First-principles data

Task: estimate the r2SCAN+rVV10 result for tetragonal Cd₇Se₆Cl₂ [P4̄m2].
Answer: theoretical isolated monolayer bandgap 1.36 eV